the reaction C2H4* + O* → CH2CH* + OH* on Rh(100) / harmonic transition-state theory on optB88-vdW//rev-vdW-DF2 (remark: the same calculation in rev-vdW-DF2 missed its lab check on barriers) / log10 of the forward rate constant in s⁻¹ at 200 °C, per site at unit coverages: 1.0 / log10 of the forward rate constant in s⁻¹ at 300 °C, per site at unit coverages: 2.9 / log10 of the forward rate constant in s⁻¹ at 400 °C, per site at unit coverages: 4.2 / lg(k_rev/s⁻¹) at 300 °C, site-normalised, unit coverages: 2.2
reaction Ru(CH2CHCH2)2(cod)* → Ru(CH2CHCH2)(CH2CHCH)(cod)* + H* on Ru(0001) precovered with 7.5 CO per nm², 1.59 nm² cell, cod: 1,5-cyclooctadiene / harmonic transition-state theory on r2SCAN+rVV10//rev-vdW-DF2 (remark: the same calculation in rev-vdW-DF2 missed its lab check on clean surfaces' barriers; may be too fast, as any rise to the separated fragments isn't counted) / log₁₀ of the forward rate constant k_f (s⁻¹) at 200 °C: 7.7 / log₁₀ of the forward rate constant k_f (s⁻¹) at 300 °C: 8.6 / log₁₀ of the forward rate constant k_f (s⁻¹) at 400 °C: 9.3
the reaction Ir(CH2CHCHCH2)(Cp)* → Ir(cyclo[CCHCHCHCH])(CH2CHCHCH2)* + H* on Ir(211) precovered with 5.5 H per nm², 1.82 nm² cell / harmonic transition-state theory on RPBE//rev-vdW-DF2 (remark: may be too fast, as any rise to the separated fragments isn't counted) / log₁₀ of the forward rate constant k_f (s⁻¹) at 200 °C: -1.0 / log₁₀ of the forward rate constant k_f (s⁻¹) at 300 °C: 1.3 / log₁₀ of the forward rate constant k_f (s⁻¹) at 400 °C: 2.8 / log10 of the probability of reaction per impinging gas molecule at 300 °C, provided the layer does not block it: -7.2